Simulation summary

Q: What does the study of a defect (r²SCAN, along one configuration coordinate) give for a phosphorus-on-nitrogen antisite in tetragonal GaN₄PZn₂ in I4̄?
A: The full width at half-maximum (FWHM) of the defect-related PL band at room temperature is 0.42 eV and the HR factor of the defect is 5.1.